{"formula": "antimony-doped AlN, hexagonal BN-like polymorph with planarity enforced, 4.17% cation-site doping", "case": "σ = 0, single SQS configuration, Al₄₆Sb₂N₄₈", "xc": "HSE06 on r²SCAN+rVV10 geometries", "remark": "not checked against measurements", "valence band edge relative to the wurtzite VBM, with levels aligned at the anions [eV]": 0.92, "shift of the conduction band minimum from its wurtzite-phase value, referenced to the anions [eV]": 0.27}
{"formula": "zinc blende ZnO with Na on 8.33% of the cation sites and Y on 8.33% of the cation sites", "case": "stress-free, one quasi-random Zn40Na4Y4O48 cell", "xc": "HSE06 on r²SCAN+rVV10 geometries", "remark": "not checked against measurements", "valence band edge relative to the wurtzite VBM, with levels aligned at the anions [eV]": -0.08, "shift of the conduction band minimum from its wurtzite-phase value, referenced to the anions [eV]": -0.10}
{"formula": "Y-doped rocksalt ZnO with Y on 4.17% of cation sites and charge-compensating cation vacancies on 2.08%", "case": "σ = 0, single SQS configuration, Zn₄₅Y₂O₄₈", "xc": "HSE06 on r²SCAN+rVV10 geometries", "remark": "not checked against measurements", "valence band edge relative to the wurtzite VBM, with levels aligned at the anions [eV]": 0.07, "shift of the conduction band minimum from its wurtzite-phase value, referenced to the anions [eV]": 0.27}
{"formula": "AlN:In,Y (8.33 and 8.33 cat%, respectively), layered hexagonal structure with the layers fixed flat", "case": "σ = 0, single SQS configuration, Al₄₀In₄Y₄N₄₈", "xc": "HSE06 on r²SCAN+rVV10 geometries", "remark": "not checked against measurements", "valence band edge relative to the wurtzite VBM, with levels aligned at the anions [eV]": 0.99, "shift of the conduction band minimum from its wurtzite-phase value, referenced to the anions [eV]": 0.26}
{"formula": "Al₀.₆₇Sc₀.₃₃N:Ca,Ti (4.17 and 4.17 cat%, respectively), layered hexagonal structure with the layers fixed flat", "case": "σ = 0, single SQS configuration, Al₂₈Sc₁₆Ti₂Ca₂N₄₈", "xc": "HSE06 on r²SCAN+rVV10 geometries", "remark": "not checked against measurements", "valence band edge relative to the wurtzite VBM, with levels aligned at the anions [eV]": 1.01, "shift of the conduction band minimum from its wurtzite-phase value, referenced to the anions [eV]": -0.49}
{"formula": "GaN:Zn,Sn (12.5 and 12.5 cat%, respectively), layered hexagonal structure with the layers fixed flat", "case": "σ = 0, single SQS configuration, Ga₃₆Zn₆Sn₆N₄₈", "xc": "HSE06 on r²SCAN+rVV10 geometries", "remark": "not checked against measurements", "valence band edge relative to the wurtzite VBM, with levels aligned at the anions [eV]": 0.19, "shift of the conduction band minimum from its wurtzite-phase value, referenced to the anions [eV]": 0.13}
{"formula": "layered hexagonal (held flat) Al0.67Sc0.33N with Zn on 2.08% of the cation sites and Si on 2.08% of the cation sites", "case": "stress-free, one quasi-random Al30Sc16SiZnN48 cell", "xc": "HSE06 on r²SCAN+rVV10 geometries", "remark": "not checked against measurements", "valence band edge relative to the wurtzite VBM, with levels aligned at the anions [eV]": 0.99, "shift of the conduction band minimum from its wurtzite-phase value, referenced to the anions [eV]": -0.51}
{"formula": "ZnO:Li,Y (8.33 and 8.33 cat%, respectively), layered hexagonal structure with the layers fixed flat", "case": "σ = 0, single SQS configuration, Zn₄₀Li₄Y₄O₄₈", "xc": "HSE06 on r²SCAN+rVV10 geometries", "remark": "not checked against measurements", "valence band edge relative to the wurtzite VBM, with levels aligned at the anions [eV]": 0.11, "shift of the conduction band minimum from its wurtzite-phase value, referenced to the anions [eV]": 0.01}
{"formula": "La-doped rocksalt ZnO with La on 12.5% of cation sites and charge-compensating cation vacancies on 6.25%", "case": "σ = 0, single SQS configuration, Zn₃₉La₆O₄₈", "xc": "HSE06 on r²SCAN+rVV10 geometries", "remark": "not checked against measurements", "valence band edge relative to the wurtzite VBM, with levels aligned at the anions [eV]": -0.06, "shift of the conduction band minimum from its wurtzite-phase value, referenced to the anions [eV]": 0.22}
{"formula": "zinc blende GaN with Be on 8.33% of the cation sites and Sn on 8.33% of the cation sites", "case": "stress-free, one quasi-random Ga40Be4Sn4N48 cell", "xc": "HSE06 on r²SCAN+rVV10 geometries", "remark": "not checked against measurements", "valence band edge relative to the wurtzite VBM, with levels aligned at the anions [eV]": -0.10, "shift of the conduction band minimum from its wurtzite-phase value, referenced to the anions [eV]": -0.05}
{"formula": "zinc blende BeO with Zn on 41.7% of the cation sites", "case": "stress-free, one quasi-random Be28Zn20O48 cell", "xc": "HSE06 on r²SCAN+rVV10 geometries", "remark": "not checked against measurements", "valence band edge relative to the wurtzite VBM, with levels aligned at the anions [eV]": 0.01, "shift of the conduction band minimum from its wurtzite-phase value, referenced to the anions [eV]": -0.14}
{"formula": "Sn-doped layered hexagonal ZnO with charge-compensating cation vacancies (Sn on 4.17%, vacancies on 4.17% of cation sites), layers held flat", "case": "σ = 0, single SQS configuration, Zn₄₄Sn₂O₄₈", "xc": "HSE06 on r²SCAN+rVV10 geometries", "remark": "not checked against measurements", "valence band edge relative to the wurtzite VBM, with levels aligned at the anions [eV]": -0.26, "shift of the conduction band minimum from its wurtzite-phase value, referenced to the anions [eV]": 0.07}